HSE06+D3 run on Mo2SSeTe2 (C2/m), sheet, 1 layer finished: average nearest-neighbour interatomic distance = 2.515 Å, z_max − z_min of the atomic positions = 3.507 Å, unit cell dimension a = 3.344 Å, unit cell dimension b = 5.790 Å
r2SCAN run on tetragonal RhLaAsO (P4/nmm), (100) slab, thickness t = 6.1 Å finished: average nearest-neighbour interatomic distance = 2.333 Å, height difference between the highest and lowest nuclei in the film = 4.250 Å, minimum nearest-neighbour distance = 2.275 Å
r2SCAN run on tetragonal Cu9Ag (P4/mmm), (101) slab, thickness t = 10.2 Å finished: average nearest-neighbour interatomic distance = 2.481 Å, height difference between the highest and lowest nuclei in the film = 9.391 Å, minimum nearest-neighbour distance = 2.426 Å
r2SCAN run on tetragonal V2La3N6 (I4/mmm), (101) slab, thickness t = 11.4 Å finished: average nearest-neighbour interatomic distance = 2.050 Å, height difference between the highest and lowest nuclei in the film = 10.96 Å, minimum nearest-neighbour distance = 1.739 Å
PBEsol run on orthorhombic Ni2Pt3Co3 (Immm), (010) slab, thickness t = 9.3 Å finished: average nearest-neighbour interatomic distance = 2.509 Å, height difference between the highest and lowest nuclei in the film = 7.485 Å, minimum nearest-neighbour distance = 2.448 Å
HSE06 run on NiSeO3 (Pnma), (100) surface, 11.7 Å film (remark: not the ground state) finished: average nearest-neighbour interatomic distance = 1.780 Å, height difference between the highest and lowest nuclei in the film = 10.80 Å, minimum nearest-neighbour distance = 1.699 Å
r2SCAN run on orthorhombic Ti2HfC (Cmmm), (100) slab, thickness t = 6.9 Å finished: average nearest-neighbour interatomic distance = 2.123 Å, height difference between the highest and lowest nuclei in the film = 4.801 Å, minimum nearest-neighbour distance = 2.076 Å
r²SCAN+D3(BJ) run on monoclinic SnVS2Se2 (Pm), nanosheet, 1L nanosheet finished: average nearest-neighbour interatomic distance = 2.468 Å, z_max − z_min of the atomic positions = 3.039 Å, unit cell dimension a = 3.516 Å, unit cell dimension b = 6.380 Å
r2SCAN run on rhombohedral ordered InP0.8As0.2 (R-3m), (11-20) slab, thickness t = 3.9 Å finished: average nearest-neighbour interatomic distance = 2.526 Å, height difference between the highest and lowest nuclei in the film = 2.485 Å, minimum nearest-neighbour distance = 2.514 Å
r2SCAN run on monoclinic MoVAs4 (Cm), (010) slab, thickness t = 8.2 Å finished: average nearest-neighbour interatomic distance = 2.500 Å, height difference between the highest and lowest nuclei in the film = 6.968 Å, minimum nearest-neighbour distance = 2.400 Å
r2SCAN run on Hf2TaNbGe2 (Immm), (100) surface, 3.8 Å film finished: average nearest-neighbour interatomic distance = 2.681 Å, height difference between the highest and lowest nuclei in the film = 2.275 Å, minimum nearest-neighbour distance = 2.678 Å
PBEsol run on ScRbO2, (110)-oriented film, ≈10-Å-thick layer with the outermost Rb substituted by K, indices in the ordered crystal's lattice basis finished: average nearest-neighbour interatomic distance = 2.117 Å, z_max − z_min of the atomic positions = 8.889 Å, separation between a replacement atom and the closest atom in the rest of the thin film = 2.590 Å